First-principles data

Ni₃Zn in I4/mmm was studied in r2SCAN, where its density equals 9.09 g/cm³, its energy above competing phases equals 20 meV/atom, its cohesive energy equals 3.96 eV/atom and its states at Fermi level equals 0.78 per eV per atom. Within r2SCAN+U, CuZnW₂O₈ in P-1 is found to have a density of 7.86 g/cm³ and an energy above competing phases of 8 meV/atom. CrAl3 in I4/mmm (no spin) was studied in r2SCAN, where its density equals 3.98 g/cm³, its cohesive energy equals 3.60 eV/atom and its states at Fermi level equals 1.276 per eV per atom. AlB2-type manganese diboride in P6/mmm was studied in r2SCAN, where its density equals 5.38 g/cm³, its energy above competing phases equals 3 meV/atom, its cohesive energy equals 5.54 eV/atom and its states at Fermi level equals 0.08 per eV per atom. Experimentally, MnB2 (P6/mmm) has a density of 5.3 g/cm³ (hexagonal, 298 K). Within r2SCAN+rVV10, LaAs₅O₉ in Cm is found to have a density of 4.45 g/cm³, an energy above competing phases of 277 meV/atom and a cohesive energy of 4.52 eV/atom. Within r2SCAN+D4, C₁₆H₁₀N₂ in P2₁/c is found to have a density of 1.36 g/cm³ and an energy above competing phases of 387 meV/atom. Fe₃Co in P4/mmm was studied in r2SCAN, where its density equals 8.21 g/cm³, its energy above competing phases equals 5 meV/atom, its cohesive energy equals 4.81 eV/atom and its states at Fermi level equals 0.31 per eV per atom. SiTeS in C2/m was studied in r2SCAN+rVV10, where its density equals 3.48 g/cm³, its energy above competing phases equals 40 meV/atom and its cohesive energy equals 3.84 eV/atom.